Computed values

When one CO molecule on free-standing nanoporous graphene (one C6 ring removed, 6 pore-edge C atoms replaced by N) is calculated with transition-state theory on HSE06-D3(BJ) on r2SCAN+rVV10 geometries (remark: not checked against measurements; rough, by a factor of ten or more; no tunnelling), the base-10 logarithm of the membrane-crossing rate per opening in s⁻¹ from the gas phase at 1 bar and 25 °C is 0.9 and the base-10 logarithm of the membrane-crossing rate per opening in s⁻¹ from the gas phase at 1 bar and 400 °C is 3.5.

We ran transition-state theory on RPBE-D3(0) on r2SCAN+rVV10 geometries on one He atom on free-standing graphene with a 21.8° tilt boundary of pentagons and heptagons (remark: not checked against measurements; rough, by a factor of ten or more; no tunnelling) and found that its base-10 logarithm of the membrane-crossing rate per opening in s⁻¹ from the gas phase at 1 bar and 25 °C is -92.7 and its base-10 logarithm of the membrane-crossing rate per opening in s⁻¹ from the gas phase at 1 bar and 400 °C is -37.5.